compound  symmetry  theory  result  experiment
Rb4OsN3  P-1  r2SCAN+rVV10 shifted to the HSE06 gap  589 nm refractive index for polarization 47° off the c-axis 1.64; refractive index at 589 nm in a direction 17° from the b axis 2.04; 589 nm refractive index for polarization 43° off the c-axis 2.08  -
MnZn2Br6  Ibam  r2SCAN+U+rVV10  energy above the convex hull 50 meV/atom; theoretical density 4.01 g cm⁻³  -
Zn4LaSr3  P4/mmm  DFT (r2SCAN)  spectral reflectance R(λ) at 450 nm 60 %; spectral reflectance R(λ) at 550 nm 63 %; spectral reflectance R(λ) at 633 nm 59 %; spectral reflectance R(λ) at 650 nm 60 %  -
MnCr7  R-3m  DFT (r2SCAN)  net spin moment 0.00 μB per atom  -
Ga6PdRh5  Immm  DFT (r2SCAN)  imaginary part of the interband dielectric function at 0.5 eV 53; imaginary part of the interband dielectric function at 0.75 eV 28; imaginary part of the interband dielectric function at 1 eV 21; imaginary part of the interband dielectric function at 1.25 eV 19; imaginary part of the interband dielectric function at 1.5 eV 17; imaginary part of the interband dielectric function at 2 eV 12  -
SnPt4  I4/m  DFT (r2SCAN)  bulk resistivity times mean free path along the axis where the product is largest 11.1 ×10⁻¹⁶ Ω m²  -
AgCoSe2  P21/m  hybrid DFT (HSE06)  calculated bandgap 0.53 eV  -
PbZrO3 (lead zirconate)  Imma  r2SCAN shifted to the HSE06 gap  index of refraction along a at a wavelength of 589 nm 2.44; refractive index for 589 nm light polarised parallel to the b-axis 2.48; nc(589 nm) 2.47  PbZrO3 (Pbam): refractive index 2.16 (at 589 nm, least principal value), refractive index 2.18 (at 589 nm, middle principal value)
AlAu4Li3  I4/mmm  DFT (r2SCAN)  unscreened intraband plasma energy 7.87 eV; localized surface plasmon resonance quality factor −ε1/ε2 at 633 nm 1.3; opaque-surface solar absorptance α_sol 19 %; visible light transmission (VLT) through a 10 nm film 23 %; width of the photon-energy range with hyperbolic dispersion 0.00 eV; mean imaginary part of the interband dielectric function from 800 to 2500 nm 29  -
BiLa2O5  P2_1/c  DFT (r2SCAN)  nearest-neighbour Bi–O distance 2.09 Å; nearest-neighbour La–O distance 2.35 Å  -
Fe2CoIr5  I4/mmm  DFT (r2SCAN)  average Bader volume of Fe 9.2 Å³; average Bader volume of Co 10.1 Å³; average Bader volume of Ir 15.8 Å³  -
MnWP2O8  P2_1/m  r2SCAN+U  bulk-to-shear modulus ratio 1.61; longitudinal sound velocity 4.45 km s⁻¹; transverse speed of sound 2.59 km s⁻¹; mean sound velocity vm 2.88 km s⁻¹; Debye temperature 372 K; κL,min 1.0 W/mK  -
Bi3SnPt4Ba2  P-4m2  r2SCAN+rVV10  PDOS(EF) of barium 5d orbitals per eV per atom of Ba 0.53; PDOS(EF) of platinum 5d orbitals per eV per atom of Pt 0.39; PDOS(EF) of tin 5s orbitals per eV per atom of Sn 0.12; PDOS(EF) of tin 5p orbitals per eV per atom of Sn 0.49; PDOS(EF) of bismuth 6s orbitals per eV per atom of Bi 0.067; PDOS(EF) of bismuth 6p orbitals per eV per atom of Bi 0.53  -
ScLa3S6  R-3  r2SCAN+rVV10  La 5d electron count per atom (filled states) 1.7; La 4f electron count per atom (filled states) 0.2; centroid of the occupied La 4f PDOS (E_VBM = 0) -0.90 eV; Sc 3d electron count per atom (filled states) 1.6; S 3p electron count per atom (filled states) 4.8; centroid of the occupied S 3p PDOS (E_VBM = 0) -1.37 eV  -
Rh4LuYb  F-43m  DFT (r2SCAN)  Yb 5d electron count per atom (filled states) 2.0; EF-referenced center of mass of the occupied Yb 5d partial DOS -2.74 eV; Yb 4f electron count per atom (filled states) 13.7; EF-referenced center of mass of the occupied Yb 4f partial DOS -0.55 eV; Lu 5d electron count per atom (filled states) 1.9; EF-referenced center of mass of the occupied Lu 5d partial DOS -2.54 eV  -
Ti4Zn2O  Fd-3m  DFT (r2SCAN)  position of the reflectivity dip 610 nm; R_min at the reflectivity dip 52 %  -